DFT results

* Y3ScO6 in R3: PBEsol (remark: doubtful) hole effective mass (harmonic mean over directions) 2.617 m_e
* C6H6N2O2Te in P-1: rVV10 hole effective mass (harmonic mean over directions) 2.237 m_e, Hill-averaged shear modulus GH 6.01 GPa, aggregate Young's modulus Y (VRH) 15.82 GPa, Voigt-Reuss-Hill Poisson ratio ν_VRH 0.316
* MgNa2SiSe4 in I-42m: PBEsol hole effective mass (harmonic mean over directions) 1.075 m_e, Hill-averaged shear modulus GH 4.41 GPa, aggregate Young's modulus Y (VRH) 12.69 GPa, stiffness matrix element C11 39.53 GPa, stiffness matrix element C12 33.90 GPa
* CsHBr2 in I4/mcm: LDA hole effective mass (harmonic mean over directions) 0.903 m_e
* CO2 phase III, at 4 GPa: BEEF-vdW hole effective mass (harmonic mean over directions) 2.675 m_e
* NaScRuH6 in F-43m: PBEsol hole effective mass (harmonic mean over directions) 5.342 m_e, Hill-averaged shear modulus GH 52.47 GPa, aggregate Young's modulus Y (VRH) 128.7 GPa, stiffness matrix element C11 152.5 GPa, stiffness matrix element C12 41.12 GPa
* Na2AlH5 in P4/mmm, +3.6% (110) biaxial strain, out-of-plane dimension fixed: EV93 hole effective mass (harmonic mean over directions) 1.214 m_e, median of the energy distribution of optical transitions 7.395 eV
* RbTlCu4Cl4I2 in Pm: LDA (remark: doubtful) hole effective mass (harmonic mean over directions) 6.138 m_e
* C7H6N2 in P21, at 2 GPa: LDA hole effective mass (harmonic mean over directions) 5.001 m_e
* MgZn2HgS4 in I-4: PBEsol hole effective mass (harmonic mean over directions) 0.364 m_e
* Y6ScGaN8 in P2/m, +1.5% biaxial strain in the (001) plane: r2SCAN hole effective mass (harmonic mean over directions) 0.419 m_e, total energy per atom referenced to zero strain 7.066 meV per atom, half-trace of the in-plane stress tensor (compression negative) 5.606 GPa
* UCu2P2O10 in C2/m: PBEsol+U hole effective mass (harmonic mean over directions) 1.772 m_e, maximum local spin moment 0.709 μB
* SnSeO5 in C2/c, at 6 GPa: LAK hole effective mass (harmonic mean over directions) 2.854 m_e, median of the energy distribution of optical transitions 10.06 eV
* C12H8O2S in C2/c: GAM hole effective mass (harmonic mean over directions) 3.282 m_e
* C10H11NTe in P-1: rVV10 hole effective mass (harmonic mean over directions) 2.860 m_e
* TlVF8 in Amm2, -1% uniaxial deformation along [001]: HSE06 (remark: doubtful) hole effective mass (harmonic mean over directions) 0.833 m_e